Calculated properties

According to r2SCAN meta-GGA, La5O2NS4 (space group C2/m) (at 600 K) has a third-order force as a percentage of the second-order force for classical thermal displacements of 20, a percentage contribution of four-phonon processes to the scattering of heat-carrying phonons of 12 and a percentage contribution of tunneling to thermal conductivity of 22. At the r²SCAN+rVV10 level, MnTeSe<sub>4</sub> (space group C2/m, #12) (at 600 K) shows a third-order force as a percentage of the second-order force for classical thermal displacements of 26, a percentage contribution of four-phonon processes to the scattering of heat-carrying phonons of 13 and a percentage contribution of tunneling to thermal conductivity of 5. According to r²SCAN+rVV10, TlV<sub>3</sub>O<sub>6</sub>(SeO<sub>3</sub>)<sub>2</sub> (space group P6<sub>3</sub>, #173) (at 300 K) has a third-order force as a percentage of the second-order force for classical thermal displacements of 14, a percentage contribution of four-phonon processes to the scattering of heat-carrying phonons of 10 and a percentage contribution of tunneling to thermal conductivity of 33. According to r2SCAN meta-GGA, GeSiO4 (space group I-4) (at 600 K) has a third-order force as a percentage of the second-order force for classical thermal displacements of 19, a percentage contribution of four-phonon processes to the scattering of heat-carrying phonons of 51 and a percentage contribution of tunneling to thermal conductivity of 10. According to r2SCAN meta-GGA, the gadolinium yttrium oxide GdY<sub>7</sub>O<sub>12</sub> (space group I2<sub>1</sub>2<sub>1</sub>2<sub>1</sub>, #24) (at 600 K) has a third-order force as a percentage of the second-order force for classical thermal displacements of 20, a percentage contribution of four-phonon processes to the scattering of heat-carrying phonons of 4 and a percentage contribution of tunneling to thermal conductivity of 16. According to r2SCAN meta-GGA, the yttrium zinc fluoride YZnF<sub>5</sub> (space group C2/c, #15) (at 300 K) has a third-order force as a percentage of the second-order force for classical thermal displacements of 21, a percentage contribution of four-phonon processes to the scattering of heat-carrying phonons of 26 and a percentage contribution of tunneling to thermal conductivity of 28. According to r²SCAN+rVV10, the strontium calcium selenide SrCa<sub>4</sub>Se<sub>5</sub> (space group C2/m, #12) (at 300 K) has a third-order force as a percentage of the second-order force for classical thermal displacements of 18, a percentage contribution of four-phonon processes to the scattering of heat-carrying phonons of 10 and a percentage contribution of tunneling to thermal conductivity of 3. According to r²SCAN+U, tavorite-type LiNi(SO<sub>4</sub>)F (at 300 K) has a third-order force as a percentage of the second-order force for classical thermal displacements of 14, a percentage contribution of four-phonon processes to the scattering of heat-carrying phonons of 25 and a percentage contribution of tunneling to thermal conductivity of 14. At the r²SCAN+rVV10 level, the thallium lutetium selenide TlLuSe<sub>2</sub> (space group R-3m, #166) (at 600 K) shows a third-order force as a percentage of the second-order force for classical thermal displacements of 29, a percentage contribution of four-phonon processes to the scattering of heat-carrying phonons of 32 and a percentage contribution of tunneling to thermal conductivity of 14. At the r²SCAN+rVV10 level, CrVS4 (space group P-6m2) (at 300 K) shows a third-order force as a percentage of the second-order force for classical thermal displacements of 13, a percentage contribution of four-phonon processes to the scattering of heat-carrying phonons of 3 and a percentage contribution of tunneling to thermal conductivity of 0.00. At the r²SCAN+rVV10 level, Mg<sub>2</sub>P<sub>2</sub>Se<sub>6</sub> (space group R-3, #148) (at 300 K) shows a third-order force as a percentage of the second-order force for classical thermal displacements of 16, a percentage contribution of four-phonon processes to the scattering of heat-carrying phonons of 8 and a percentage contribution of tunneling to thermal conductivity of 2. At the r²SCAN+U level, MgNiP<sub>2</sub>O<sub>7</sub> (space group P-1, #2) (at 600 K) shows a third-order force as a percentage of the second-order force for classical thermal displacements of 19, a percentage contribution of four-phonon processes to the scattering of heat-carrying phonons of 17 and a percentage contribution of tunneling to thermal conductivity of 24.